Calculated properties

Compound  Symmetry  Case  Functional  Remark  Result
RuWMoO$_8$  Cm, No. 8  (100) plane strained biaxially by +1.5%  PBEsol  -  density of states within about 0.4 eV of the Fermi level 0.247 states/eV per atom; mean in-plane stress, positive in tension 6.881 GPa
Hf4Ag3Au5  I4mm  -  r2SCAN  -  density of states within about 0.4 eV of the Fermi level 0.362 states/eV per atom
Gd$_4$Fe$_3$CoSi$_4$  I-42m, No. 121  -  PBEsol+SOC  -  density of states within about 0.4 eV of the Fermi level 0.850 states/eV per atom; largest spin moment on one atom 6.806 μB; largest orbital moment on one atom, in size 0.029 μB
ScNbN$_2$  P-3m1, No. 164  -  PBEsol  -  density of states within about 0.4 eV of the Fermi level 0.196 states/eV per atom; energy relative to the P63/mmc order 178.3 meV/atom
AgIn5  I4/mcm  at 3 GPa  r2SCAN  doubtful  density of states within about 0.4 eV of the Fermi level 0.329 states/eV per atom
MgNi$_2$Te$_3$  P6$_3$22, No. 182  (0001) plane strained biaxially by -0.8%  HSE06  -  density of states within about 0.4 eV of the Fermi level 0.418 states/eV per atom; energy relative to the unstrained cell 0.942 meV/atom; mean in-plane stress, positive in tension -0.887 GPa
Hf3NbO8  Cmmm  +4.5% uniaxial strain along [010]  HSE06  -  density of states within about 0.4 eV of the Fermi level 0.258 states/eV per atom
Co3Ni3Ge2Si4  Pm  at 16 GPa  r2SCAN  doubtful: the average over energy may be far from the value at the Fermi level itself, and can even change the other way  density of states within about 0.4 eV of the Fermi level 0.431 states/eV per atom
Fe$_5$Co$_3$B$_8$  Cm, No. 8  -  r2SCAN  doubtful: the average over energy may be far from the value at the Fermi level itself, and can even change the other way  density of states within about 0.4 eV of the Fermi level 0.498 states/eV per atom
Ni$_6$Ag$_2$Sn$_4$BiSb  P1, No. 1  -  PBEsol  -  density of states within about 0.4 eV of the Fermi level 0.488 states/eV per atom
Ru$_2$Ir$_9$Co  P4/mmm, No. 123  under 1.5 GPa  SCAN+rVV10  -  density of states within about 0.4 eV of the Fermi level 0.882 states/eV per atom; spin polarisation near the Fermi level -1.60 %; largest spin moment on one atom 2.021 μB
ordered Hf$_{0.75}$Zr$_{0.25}$PdGe  Cm, No. 8  -  HSE06  -  density of states within about 0.4 eV of the Fermi level 0.203 states/eV per atom
zirconium(II) iodide  R-3, No. 148  -  OFR2  -  density of states within about 0.4 eV of the Fermi level 0.688 states/eV per atom
SnSi$_2$  Pmna, No. 53  uniaxial strain ε = +1% along [010]  OFR2  -  density of states within about 0.4 eV of the Fermi level 0.126 states/eV per atom
Mg7FeO8  P4/mmm  -  OFR2  -  density of states within about 0.4 eV of the Fermi level 0.168 states/eV per atom; spin polarisation near the Fermi level -91.78 %; largest spin moment on one atom 3.542 μB
Ta3ReS6Se2  Imm2  -1.5% biaxial strain in the (010) plane  HSE06+D3(BJ)  -  density of states within about 0.4 eV of the Fermi level 0.274 states/eV per atom
HfTi$_2$PdNi$_3$P$_4$  Pm, No. 6  (001) in-plane biaxial strain of +2%, no out-of-plane cell relaxation  MGGAC  -  density of states within about 0.4 eV of the Fermi level 0.346 states/eV per atom
Hf3C2Sb  P63/mmc  -  AM05  -  density of states within about 0.4 eV of the Fermi level 0.330 states/eV per atom
MnGa$_2$PO$_8$  Cmmm, No. 65  -  TM  -  density of states within about 0.4 eV of the Fermi level 0.349 states/eV per atom; spin polarisation near the Fermi level 54.10 %; largest spin moment on one atom 2.484 μB
LaCuV$_2$O$_7$Cl  P4/mmm, No. 123  -  PBEsol  -  density of states within about 0.4 eV of the Fermi level 0.295 states/eV per atom; spin polarisation near the Fermi level -0.43 %; largest spin moment on one atom 0.236 μB
MgCo2Pd9  I4/mmm  -  WC  -  density of states within about 0.4 eV of the Fermi level 1.287 states/eV per atom; spin polarisation near the Fermi level -45.36 %; largest spin moment on one atom 2.091 μB
Ge$_2$Si$_3$C$_2$  R3m, No. 160  under 1.5 GPa  GFN1-xTB (tight binding)  -  density of states within about 0.4 eV of the Fermi level 0.137 states/eV per atom
FeCu$_{12}$In$_3$  P4/mmm, No. 123  uniaxial strain ε = +1.5% along [100]  r2SCAN  -  density of states within about 0.4 eV of the Fermi level 0.389 states/eV per atom; spin polarisation near the Fermi level -28.92 %; largest spin moment on one atom 3.030 μB; energy relative to the unstrained cell 0.397 meV/atom; uniaxial stress, positive in tension 0.613 GPa
CuSn$_2$O$_3$  P4mm, No. 99  uniaxial strain ε = +0.75% along [110]  OFR2  -  density of states within about 0.4 eV of the Fermi level 0.267 states/eV per atom
VGa$_2$  Fddd, No. 70  -  LDA  -  density of states within about 0.4 eV of the Fermi level 0.776 states/eV per atom
Fe$_3$CoPd$_2$Ni$_6$  P4mm, No. 99  -  HSE06  -  density of states within about 0.4 eV of the Fermi level 0.272 states/eV per atom; spin polarisation near the Fermi level -24.24 %; largest spin moment on one atom 3.564 μB
Fe$_2$CoMn$_3$  P2/m, No. 10  under 12 GPa  AM05  -  density of states within about 0.4 eV of the Fermi level 1.288 states/eV per atom; largest spin moment on one atom 0.737 μB
CaAuIn  Pnma, No. 62  under 3 GPa  r2SCAN  -  density of states within about 0.4 eV of the Fermi level 0.405 states/eV per atom
Ba$_6$Bi$_3$N$_2$  I4/mmm, No. 139  -  r2SCAN+SOC  -  density of states within about 0.4 eV of the Fermi level 1.040 states/eV per atom
NbVZr$_2$Ti$_4$As$_4$  Amm2, No. 38  -  HSE06  -  density of states within about 0.4 eV of the Fermi level 0.416 states/eV per atom; spin polarisation near the Fermi level 8.23 %; largest spin moment on one atom 2.279 μB
Au6In5Bi  R32  +4.5% uniaxial strain along [1-100], other dimensions held  PBEsol  -  density of states within about 0.4 eV of the Fermi level 0.393 states/eV per atom; energy relative to the unstrained cell 14.10 meV/atom; uniaxial stress, positive in tension 4.361 GPa
TaFePt$_2$  I4/mmm, No. 139  ↑↑ spin arrangement  LDA  -  density of states within about 0.4 eV of the Fermi level 0.644 states/eV per atom; spin polarisation near the Fermi level -47.91 %; largest spin moment on one atom 2.242 μB